First-principles data

At the PBE0-D3(BJ)//ωB97X-D3(BJ) level, the appearance of Cl⁺ from gaseous GeCl$_3$(OSiH$_3$) under electron impact (co-products: GeCl$_2$(OSiH$_3$) + 2 e⁻) (remark: not checked against measurements) shows a thermochemical threshold energy at 0 K of 16.80 eV.

According to HISS, an O vacancy with added S near the interface of amorphous SiO2 on amorphous InGaZnO4 (model 2) (1.3 Å into the amorphous InGaZnO4 from interface 2) (remark: one site in one model; includes a wider rearrangement of the stack; an unsure charge correction; its depth differs with its charge; the same calculation in HSE06 missed its lab check) has a transition level above valence band of amorphous InGaZnO4 (+4/+2) of 2.40 eV.